DFT results

Task: estimate the PBE+D3(BJ) result for a sheet of NbS2 (space group R-3m) (1 layer).
Answer: density of states within about 0.2 eV of the Fermi energy 0.597 states/eV per atom

Q: What does LDA give for a sheet of Pt3Se4Te2 (space group P3m1) (1 layer)?
A: The density of states within about 0.2 eV of the Fermi energy is 0.285 states/eV per atom.

Q: What does WC give for the (111) surface of NiSi2 (space group Fm-3m) (18.7 Å film)?
A: The density of states within about 0.2 eV of the Fermi energy is 0.311 states/eV per atom.

Q: What does PBE give for the (100) surface of FeNi2 (space group I4/mmm) (3.8 Å film) (remark: doubtful)?
A: The density of states within about 0.2 eV of the Fermi energy is 1.165 states/eV per atom.

Q: What does rev-vdW-DF2 give for orthorhombic HfTiN (space group Cmmm, no. 65)?
A: The density of states within about 0.2 eV of the Fermi energy is 0.451 states/eV per atom.

Q: What does PBE give for monoclinic WMoGe₂Si₂ (space group Cm, no. 8)?
A: The density of states within about 0.2 eV of the Fermi energy is 0.156 states/eV per atom, the G_VRH is 158.1 GPa and the E_Hill is 370.1 GPa.

Task: estimate the PBEsol result for tetragonal TiAu₂ (space group I4/mmm, no. 139).
Answer: density of states within about 0.2 eV of the Fermi energy 0.607 states/eV per atom, average Fermi velocity 2.049 10⁵ m/s, spin polarisation in the vicinity of the Fermi level 31.94 % and max. atomic spin moment m_s 0.227 μ_B

Q: What does LDA give for a sheet of InSbTe3 (space group R3m) (2 layers) (remark: doubtful)?
A: The density of states within about 0.2 eV of the Fermi energy is 0.121 states/eV per atom.